tetragonal niobium trialuminide (space group I4/mmm), P at a vacancy trap on the Nb sublattice, relative to the defect-free crystal, P adjacent to 8 Al, PH3 as P source and H2 as by-product, pure Nb as reservoir for the removed Nb by RPBE on rescaled r2SCAN geometries (remark: not checked against measurements) => heat of solution without zero-point correction 2.80 eV, solution energy E_sol with r²SCAN ZPE 2.62 eV
hexagonal Ti2AlN (space group P6_3/mmc), Sb substitutional on Al by RPBE on r2SCAN geometries (remark: not checked against measurements) => Sb impurity formation energy, referenced to bulk Sb and bulk Al 0.16 eV
hexagonal niobium nitride (space group P-6m2), interstitial C atom, lowest-energy site, kick-out configuration with C on the N site, C coordinated by 1 N, host N displaced from lattice sites, C from CH4 releasing H2 by r2SCAN (remark: not checked against measurements) => heat of solution without zero-point correction 6.54 eV, solution energy E_sol including zero-point energy 6.01 eV
La interstitial in a-SrTiO3, +3 charge state, Fermi level at the middle of the gap, averaged over supercells using the most stable site in each by PBEsol on r2SCAN geometries (remark: not checked against measurements; a learned potential made the glass) => solution energy with bulk lanthanum as the reference state -5.09 eV, E_sol (ref. free La atom) -9.83 eV
an extra La atom in amorphous Si4O5N2, charge +1, Fermi level at mid-gap, mean over cells' lowest sites by HSE06 on r2SCAN geometries (remark: not checked against measurements; a learned potential made the glass) => E_sol (ref. free La atom) -6.63 eV
tetragonal iridium oxide (space group P4_2/mnm), C at a vacancy trap on the Ir sublattice, C adjacent to 3 O, counting the cost of creating the vacancy, diamond as C source, pure Ir as sink for the removed atom by r2SCAN+rVV10 on rescaled r2SCAN geometries (remark: not checked against measurements) => heat of solution without zero-point correction 2.53 eV
amorphous As2Se3, one CO2 molecule, at one cell's lowest site, centred 3.07 Å from the nearest atom of the undisturbed glass, closest contact O to Se 3.29 Å by rev-vdW-DF2 on r2SCAN+rVV10 geometries (remark: not checked against measurements; a learned potential made the glass) => solution energy (relative to the free gas, negative if bound) -0.36 eV
hexagonal zirconium (space group P6_3/mmc), substitutional Mn atom by r2SCAN (remark: not checked against measurements) => E_sol(Mn) vs. bulk Mn 0.19 eV
ZrSi2 (space group Cmcm), Ge on Si's site, the lowest of the inequivalent sites, rich limits set by the pure elements or spontaneous vacancies, ignoring other compounds by r2SCAN (remark: not checked against measurements) => solution energy of Ge under Zr-rich conditions, relative to bulk Ge -0.72 eV, solution energy of Ge under Si-rich conditions, relative to bulk Ge 0.07 eV
NbSi2 (space group P6222), V on Si's site, rich limits set by the pure elements or spontaneous vacancies, ignoring other compounds by RPBE on r2SCAN geometries (remark: not checked against measurements) => solution energy of V under Nb-rich conditions, relative to bulk V 0.68 eV, solution energy of V under Si-rich conditions, relative to bulk V 1.47 eV
amorphous GeS2 network, one Xe atom, min.-energy site, 1 cell, d(center–nearest atom) = 3.11 Å in pristine glass, min. contact d(Xe···Ge) = 3.43 Å by r2SCAN on r2SCAN+rVV10 geometries (remark: not checked against measurements; a learned potential made the glass) => solution energy (relative to the free gas, negative if bound) 0.23 eV
cubic zirconium carbide (space group Fm-3m), Ag substitutional on C by RPBE on r2SCAN geometries (remark: not checked against measurements) => dissolution energy of Ag with bulk Ag and diamond as reference states 4.34 eV
orthorhombic iridium monosilicide (space group Pnma), Ta substitutional on Si, element-rich limits at μ_i = μ_i(pure element) or where a vacancy formation energy reaches zero, other compounds neglected by r2SCAN (remark: not checked against measurements) => solution energy of Ta under Ir-rich conditions, relative to bulk Ta -0.27 eV, solution energy of Ta under Si-rich conditions, relative to bulk Ta 1.19 eV
tetragonal Ru2Al3 (space group I4/mmm), P at a vacancy trap on the Ru sublattice, P coordinated by 4 Ru and 5 Al, one Al displaced from its site onto the Ru sublattice, vacancy formation energy included, P from PH3 with H2 as by-product, removed Ru referenced to elemental Ru by PBEsol on rescaled r2SCAN geometries (remark: not checked against measurements) => heat of solution without zero-point correction 0.35 eV, solution energy E_sol with r²SCAN ZPE 0.17 eV
In interstitial in a-HfO2, +2 charge state, Fermi level at the middle of the gap, averaged over supercells using the most stable site in each by r2SCAN+rVV10 on r2SCAN geometries (remark: not checked against measurements; a learned potential made the glass; charge or spin leaves the guest in some cells; the glass settled further in some cells) => solution energy with bulk indium as the reference state 0.84 eV, E_sol (ref. free In atom) -1.81 eV
V interstitial in a-Si3N4, +1 charge state, Fermi level at the middle of the gap, averaged over supercells using the most stable site in each by r2SCAN (remark: not checked against measurements; a learned potential made the glass; the guest binds to a flaw of the glass in some cells) => solution energy with bulk vanadium as the reference state 0.74 eV, E_sol (ref. free V atom) -3.91 eV